Task: estimate the optB88-vdW result for PdCo2NiO4 (palladium cobalt nickel oxide) (space group P2/m) (-2.25% (100) biaxial strain, out-of-plane dimension fixed) (remark: doubtful).
Answer: DOS near E_F (about ±0.2 eV) 0.198 states/eV per atom

Q: What does DFT (r2SCAN) give for Ta5NbN3 (tantalum niobium nitride) (space group Cm) (under biaxial strain of +2% in the (001) plane)?
A: The DOS near E_F (about ±0.2 eV) is 0.322 states/eV per atom and the average of the two in-plane principal stresses (tension taken as positive) is 9.681 GPa.

Q: What does rVV10 give for 1T-NbSe2 (space group P-3m1) (on the lattice of CrSe2)?
A: The DOS near E_F (about ±0.2 eV) is 0.725 states/eV per atom and the Fermi-surface average of v_F is 3.915 10⁵ m/s.

Task: estimate the DFT-LDA result for CaCdSn2 (space group P4/mmm) (+1.2% biaxial strain in the (001) plane).
Answer: DOS near E_F (about ±0.2 eV) 0.415 states/eV per atom

Q: What does DFT (PBEsol) give for the Ir-Co-Al compound IrCoAl2 (space group P4/mmm) (uniaxial [001] strain of +3.6%)?
A: The DOS near E_F (about ±0.2 eV) is 0.359 states/eV per atom, the Fermi-surface average of v_F is 3.920 10⁵ m/s, the spin polarisation in the vicinity of the Fermi level is 33.67 %, the largest on-site spin moment is 0.296 Bohr magnetons, the ΔE vs. the undeformed cell is 11.59 meV atom⁻¹ and the stress along the uniaxial loading direction (positive for tension) is 6.999 GPa.

Q: What does GFN1-xTB (tight binding) give for ordered ZrS0.5Se1.5 (space group P3m1) (remark: doubtful: it relaxed to a cell whose proportions differ from the given one's by over 8%)?
A: The DOS near E_F (about ±0.2 eV) is 0.304 states/eV per atom, the isotropic shear modulus μ (Hill approximation) is 14.26 GPa, the VRH Young's modulus is 38.95 GPa, the elastic constant C11 is 104.4 GPa, the elastic constant C12 is 46.42 GPa and the elastic constant C13 is 20.66 GPa.

Q: What does DFT (PBEsol) give for SrAu2As2 (strontium gold arsenide) (space group P4/nmm)?
A: The DOS near E_F (about ±0.2 eV) is 0.361 states/eV per atom.

Q: What does DFT (r2SCAN) give for BaHgPb (space group C2/m) (+1.5% biaxial strain in the (001) plane)?
A: The DOS near E_F (about ±0.2 eV) is 0.204 states/eV per atom, the ΔE vs. the undeformed cell is 2.799 meV atom⁻¹ and the average of the two in-plane principal stresses (tension taken as positive) is 0.988 GPa.

Q: What does optB86b-vdW give for Ti2MoN3 (titanium molybdenum nitride) (space group P-3m1) (at a pressure of 5 GPa)?
A: The DOS near E_F (about ±0.2 eV) is 0.499 states/eV per atom.

Task: estimate the WC result for ReWS3Te (space group P3m1).
Answer: DOS near E_F (about ±0.2 eV) 0.444 states/eV per atom

Q: What does rev-vdW-DF2 give for Nb3Co3SnGeSi2 (space group Pm) (uniaxial [100] strain of +1%) (remark: doubtful: the cells may differ in a second way, such as a distortion that only some of them made, so their differences needn't come from the stated change)?
A: The DOS near E_F (about ±0.2 eV) is 0.899 states/eV per atom.

Task: estimate the rSCAN result for B2 NiTi (space group Pm-3m).
Answer: DOS near E_F (about ±0.2 eV) 1.232 states/eV per atom and Fermi-surface average of v_F 3.692 10⁵ m/s